Simulation summary

PBEsol + Landauer transport predicts that F at the Σ13 (431)[-111] symmetric tilt grain boundary in bcc Mo (interstitial, 3.95 solute atoms per nm²) (remark: the same calculation in r2SCAN missed its lab check on pure metals' clean boundaries; may not be converged) has a solute-induced increase in specific grain boundary resistance of 0.277 fΩ m², a resistance–area product (RA) of 1.05 fΩ m², a 1 − T̄ (T̄ = mean electron transmission probability) of 56.2 % and a specific Landauer conductance (per unit area) of 0.5362 ×10¹⁵ S/m².